Within HSE06, selenium incorporated on the oxygen sublattice in YAG (Y3Al5O12) (with the pure elements as reservoirs) (remark: not checked against measurements) is found to have a formation energy (E_F = E_g/2) of 6.69 eV, a stable charge state q at midgap E_F of 0.00 e, a formation energy (charge +4, Fermi level at VBM) of -1.59 eV, a formation energy (charge +2, Fermi level at VBM) of 2.35 eV and a formation energy (charge 0, Fermi level at VBM) of 6.69 eV.

Niobium incorporated on the magnesium sublattice in ordered Mg0.75Cd0.25Te (P-43m) (an ordered alloy, with the pure elements as reservoirs) was studied in HSE06 (remark: a hybrid suits this metal reservoir poorly; not checked against measurements), where its formation energy (E_F = E_g/2) equals 2.71 eV, its stable charge state q at midgap E_F equals 1 e, its formation energy (charge +2, Fermi level at VBM) equals 1.08 eV, its formation energy (charge +1, Fermi level at VBM) equals 1.33 eV and its formation energy (charge 0, Fermi level at VBM) equals 3.21 eV.

Within r²SCAN with HSE06 band edges, ruthenium incorporated on the zirconium sublattice in PbZrO3 (Pbam) (with the pure elements as reservoirs) (remark: not checked against measurements) is found to have a formation energy (E_F = E_g/2) of 8.10 eV and a stable charge state q at midgap E_F of 0.00 e.

Within rev-vdW-DF2 with HSE06 band edges, tin incorporated on the phosphorus sublattice in ordered Ga0.75Al0.25P (P-43m) (an ordered alloy, with the pure elements as reservoirs) (remark: not checked against measurements) is found to have a formation energy (E_F = E_g/2) of 2.33 eV and a stable charge state q at midgap E_F of -1 e.

Within r²SCAN with HSE06 band edges, palladium incorporated on the aluminum sublattice in CuAu-I Ga0.5Al0.5As (an ordered alloy, with the pure elements as reservoirs) (remark: not checked against measurements) is found to have a formation energy (E_F = E_g/2) of 2.48 eV and a stable charge state q at midgap E_F of -1 e.

Zr on Si's site in Si2CN4 (Aea2) (with the pure elements as reservoirs) was studied in rev-vdW-DF2 with HSE06 band edges (remark: not converged with the cell's size; not checked against measurements), where its formation energy (E_F = E_g/2) equals 0.12 eV and its stable charge state q at midgap E_F equals 0.00 e.

Platinum incorporated on the zinc sublattice in zinc-blende ZnS (with the pure elements as reservoirs) was studied in r²SCAN with HSE06 band edges (remark: not checked against measurements), where its formation energy (E_F = E_g/2) equals 3.19 eV and its stable charge state q at midgap E_F equals 0.00 e.

Within r²SCAN with HSE06 band edges, silver incorporated on the dysprosium sublattice in cubic Dy2O3 (on the 8a site with 6 O neighbours at a mean 2.28 Å, in the growth that favours it most, with chemical potentials relative to the elements of 0 eV for Ag and -7.83 eV for Dy) (remark: the guest's 4f shell is frozen; not checked against measurements) is found to have a formation energy (E_F = E_g/2) of 1.64 eV.

Bi on Al's site in α-AlF3 (R-3c) (with the pure elements as reservoirs) was studied in r²SCAN with HSE06 band edges (remark: not checked against measurements), where its formation energy (E_F = E_g/2) equals 7.28 eV and its stable charge state q at midgap E_F equals 0.00 e.

Hydrogen at an interstitial site in ordered Ga0.25Al0.75P (P-43m) (an ordered alloy, with the pure elements as reservoirs) was studied in rev-vdW-DF2 with HSE06 band edges (remark: a lower state may be missing; not checked against measurements), where its formation energy (E_F = E_g/2) equals 1.30 eV and its stable charge state q at midgap E_F equals 1 e.

Within HSE06, phosphorus at an interstitial site in BiSbTe3 (P2/m) (an ordered alloy, with the pure elements as reservoirs) (remark: an unsure finite-size correction; a lower state may be missing; not checked against measurements) is found to have a formation energy (E_F = E_g/2) of 1.92 eV, a stable charge state q at midgap E_F of -1 e, a formation energy (charge +3, Fermi level at VBM) of 1.08 eV and a formation energy (charge -1, Fermi level at VBM) of 2.23 eV.

Within HSE06, palladium incorporated on the barium sublattice in rhombohedral BaTiO3 (with the pure elements as reservoirs) (remark: a hybrid suits this metal reservoir poorly; not checked against measurements) is found to have a formation energy (E_F = E_g/2) of 7.01 eV, a stable charge state q at midgap E_F of 0.00 e, a formation energy (charge +2, Fermi level at VBM) of 4.88 eV, a formation energy (charge +1, Fermi level at VBM) of 5.78 eV, a formation energy (charge 0, Fermi level at VBM) of 7.01 eV and a formation energy (charge -1, Fermi level at VBM) of 9.73 eV.

Within rev-vdW-DF2 with HSE06 band edges, niobium incorporated on the germanium sublattice in hexagonal GeO2 (with the pure elements as reservoirs) (remark: not checked against measurements) is found to have a formation energy (E_F = E_g/2) of -3.84 eV and a stable charge state q at midgap E_F of 1 e.

Within rev-vdW-DF2 with HSE06 band edges, boron incorporated on the magnesium sublattice in ordered Mg0.5Zn0.5Se (P-4m2) (an ordered alloy, with the pure elements as reservoirs) (remark: not checked against measurements) is found to have a formation energy (E_F = E_g/2) of 3.18 eV and a stable charge state q at midgap E_F of 1 e.

Beryllium incorporated on the bismuth sublattice in Aurivillius-phase SrBi2Ta2O9 (Cmc2_1) (with the pure elements as reservoirs) was studied in r²SCAN with HSE06 band edges (remark: not checked against measurements), where its formation energy (E_F = E_g/2) equals -1.05 eV and its stable charge state q at midgap E_F equals -1 e.

Within r²SCAN+rVV10 with HSE06 band edges, iridium incorporated on the aluminum sublattice in ordered AlSb0.5As0.5 (P-4m2) (an ordered alloy, with the pure elements as reservoirs) (remark: not checked against measurements) is found to have a formation energy (E_F = E_g/2) of 2.35 eV and a stable charge state q at midgap E_F of 0.00 e.

Within HSE06, Re on Zn's site in MgZn7Se8 (F-43m) (an ordered alloy, on the 4b site with 4 Se neighbours at a mean 2.47 Å, with the pure elements as reservoirs) (remark: a hybrid suits this metal reservoir poorly; not checked against measurements) is found to have a formation energy (E_F = E_g/2) of 4.28 eV, a stable charge state q at midgap E_F of 1 e, a formation energy (charge +3, Fermi level at VBM) of 2.44 eV, a formation energy (charge +2, Fermi level at VBM) of 2.49 eV, a formation energy (charge +1, Fermi level at VBM) of 3.03 eV and a formation energy (charge 0, Fermi level at VBM) of 4.51 eV.

Zinc incorporated on the aluminum sublattice in ordered AlSb0.125As0.875 (F-43m) (an ordered alloy, on the 16e site with 3 As + 1 Sb neighbours at a mean 2.49 Å, with the pure elements as reservoirs) was studied in rev-vdW-DF2 with HSE06 band edges (remark: not checked against measurements), where its formation energy (E_F = E_g/2) equals 0.86 eV and its stable charge state q at midgap E_F equals -1 e.

Within r²SCAN with HSE06 band edges, sodium incorporated on the gallium sublattice in ordered Ga0.875Al0.125As (F-43m) (an ordered alloy, on the 24g site with 4 As neighbours at a mean 2.46 Å, with the pure elements as reservoirs) (remark: a lower state may be missing; not checked against measurements) is found to have a formation energy (E_F = E_g/2) of 2.08 eV and a stable charge state q at midgap E_F of -2 e.

Within rev-vdW-DF2 with HSE06 band edges, argon at an interstitial site in c-BP (with the pure elements as reservoirs) (remark: a lower state may be missing; not checked against measurements) is found to have a formation energy (E_F = E_g/2) of 11.80 eV and a stable charge state q at midgap E_F of 0.00 e.

Within HSE06, N on Se's site in MgZn3Se4 (P-43m) (an ordered alloy, with the pure elements as reservoirs) (remark: a lower state may be missing; not checked against measurements) is found to have a formation energy (E_F = E_g/2) of 2.71 eV, a stable charge state q at midgap E_F of -1 e, a formation energy (charge +1, Fermi level at VBM) of 3.71 eV, a formation energy (charge 0, Fermi level at VBM) of 3.86 eV and a formation energy (charge -1, Fermi level at VBM) of 4.03 eV.

Arsenic at an interstitial site in ordered GeSe0.25S0.75 (P-1) (an ordered alloy, with the pure elements as reservoirs) was studied in r²SCAN+rVV10 with HSE06 band edges (remark: a lower state may be missing; not checked against measurements), where its formation energy (E_F = E_g/2) equals 1.50 eV and its stable charge state q at midgap E_F equals -1 e.

Se on O's site in Pb2ZrTiO6 (R3m) (on the 9b site with 1 Ti + 1 Zr neighbours at a mean 2.05 Å, with the pure elements as reservoirs) was studied in HSE06 (remark: a lower state may be missing; not checked against measurements), where its formation energy (E_F = E_g/2) equals 4.17 eV, its stable charge state q at midgap E_F equals 0.00 e and its formation energy (charge 0, Fermi level at VBM) equals 4.17 eV.

Silver at an interstitial site in ordered Hf0.5Zr0.5O2 (Cmmm) (with the pure elements as reservoirs) was studied in HSE06 (remark: a lower state may be missing; not checked against measurements), where its formation energy (E_F = E_g/2) equals 3.72 eV, its stable charge state q at midgap E_F equals 1 e, its formation energy (charge +3, Fermi level at VBM) equals -1.49 eV, its formation energy (charge +2, Fermi level at VBM) equals -0.47 eV, its formation energy (charge +1, Fermi level at VBM) equals 1.04 eV and its formation energy (charge -1, Fermi level at VBM) equals 10.38 eV.

Gadolinium incorporated on the indium sublattice in ordered In0.25Al0.75P (P-43m) (an ordered alloy, with the pure elements as reservoirs) was studied in rev-vdW-DF2 with HSE06 band edges (remark: the guest's 4f shell is frozen; not checked against measurements), where its formation energy (E_F = E_g/2) equals -0.60 eV and its stable charge state q at midgap E_F equals 0.00 e.

Pb on Zn's site in Zn4SeS3 (P-43m) (an ordered alloy, with the pure elements as reservoirs) was studied in r²SCAN with HSE06 band edges (remark: not checked against measurements), where its formation energy (E_F = E_g/2) equals 2.03 eV and its stable charge state q at midgap E_F equals 0.00 e.

Within rev-vdW-DF2 with HSE06 band edges, chromium at an interstitial site in Bi3SbTe6 (R-3m) (an ordered alloy, with the pure elements as reservoirs) (remark: a lower state may be missing; not checked against measurements) is found to have a formation energy (E_F = E_g/2) of 0.96 eV and a stable charge state q at midgap E_F of 1 e.

Within r²SCAN+rVV10 with HSE06 band edges, tellurium incorporated on the selenium sublattice in 2H-MoSe2 (P6_3/mmc) (with the pure elements as reservoirs) (remark: not checked against measurements) is found to have a formation energy (E_F = E_g/2) of 0.78 eV and a stable charge state q at midgap E_F of 0.00 e.

Iridium incorporated on the hafnium sublattice in 1T-HfS2 (with the pure elements as reservoirs) was studied in HSE06 (remark: a hybrid suits this metal reservoir poorly; not checked against measurements), where its formation energy (E_F = E_g/2) equals 4.45 eV, its stable charge state q at midgap E_F equals -1 e, its formation energy (charge 0, Fermi level at VBM) equals 5.20 eV and its formation energy (charge -1, Fermi level at VBM) equals 5.38 eV.

Manganese incorporated on the gallium sublattice in GaP (with the pure elements as reservoirs) was studied in HSE06 (remark: a hybrid suits this metal reservoir poorly; not checked against measurements), where its formation energy (E_F = E_g/2) equals -0.04 eV, its stable charge state q at midgap E_F equals -1 e, its formation energy (charge 0, Fermi level at VBM) equals 0.72 eV and its formation energy (charge -1, Fermi level at VBM) equals 1.09 eV.

Within r²SCAN+rVV10 with HSE06 band edges, Si on Sb's site in GaAlSb2 (P-4m2) (an ordered alloy, with the pure elements as reservoirs) (remark: not checked against measurements) is found to have a formation energy (E_F = E_g/2) of 0.80 eV and a stable charge state q at midgap E_F of -1 e.

Vanadium incorporated on the tantalum sublattice in Ta3N5 (Cmcm) (on the 8f site with 6 N neighbours at a mean 2.09 Å, with the pure elements as reservoirs) was studied in rev-vdW-DF2 with HSE06 band edges (remark: not checked against measurements), where its formation energy (E_F = E_g/2) equals 1.47 eV and its stable charge state q at midgap E_F equals 0.00 e.